Simulation summary

| Formula | Space group | System | Theory | Work function Φ [eV] |
|---|---|---|---|---|
| AlPdSc2 | P4/mmm | (110) surface | r2SCAN meta-GGA | 3.85 |
| Ti6Sn2N | P-3m1 | (0001) surface | r2SCAN meta-GGA | 4.34 |
| Pd2BaAs2 | P4/mmm | (001) surface | r2SCAN meta-GGA | 1.97 |
| La5Si3 | C2/m | (001) surface | r2SCAN meta-GGA | 2.40 |
| Cu2Y | Imma | (112) surface | r2SCAN meta-GGA | 3.55 |
| RhCo4 | P21/m | (20-1) surface | r2SCAN meta-GGA | 4.73 |
| Al4Nb2Tm | I4/mmm | (112) surface | r2SCAN+rVV10 | 4.04 |
| Ga2Pt3K | P6/mmm | (10-10) surface | r2SCAN meta-GGA | 2.87 |
| SmRhBi | Pnma | (010) surface | r2SCAN meta-GGA | 3.81 |
| RuMo2Nb3 | Cmmm | (100) surface | r2SCAN meta-GGA | 4.45 |
| Ni6HfSi4 | R-3m | (20-25) surface | r2SCAN meta-GGA | 4.88 |
| AgPd3 | I4/mmm | (112) surface | r2SCAN meta-GGA | 4.80 |
| Ga9Ba19N9 | C2/m | (11-1) surface | r2SCAN+rVV10 | 2.24 |
| TlPd6Zr | P4/mmm | (112) surface | r2SCAN meta-GGA | 4.53 |
| CuCeGe | P63/mmc | (10-12) surface | r2SCAN meta-GGA | 3.32 |
| Cu2Mg2Ca | Cmmm | (131) surface | r2SCAN meta-GGA | 3.42 |
| ZnNi8 | I4/mmm | (301) surface | r2SCAN meta-GGA | 4.88 |
| ErPd2Ge | Pnma | (101) surface | r2SCAN meta-GGA | 3.33 |
| 1T-TaTe2 | P-3m1 | (0001) surface | r2SCAN+D4 | 4.51 |
| LiNi4Cu7 | P-1 | (001) surface, no spin | RPBE | 4.73 |
| CuPt2Tm | P4/mmm | (211) surface | r2SCAN meta-GGA | 4.02 |
| Al18Ni9CoMn8 | C2/m | (10-1) surface | r2SCAN meta-GGA | 4.51 |
| Cu4ScLa | P6/mmm | (11-24) surface | r2SCAN meta-GGA | 3.32 |
| EuAu2Hg | Cmcm | (110) surface | r2SCAN meta-GGA | 4.13 |